Calculated properties

We ran r²SCAN on an isolated Al adatom on C2/m-phase CuAl(100) with Al/Cu termination (ideally cut slab, termination of lowest surface energy, bulk cell with β = 125°) (remark: not checked against measurements; this ideal face wouldn't be stable in equilibrium) and found that its E_f^eff at 300 °C (relative to stoichiometric bulk) is 0.40 eV.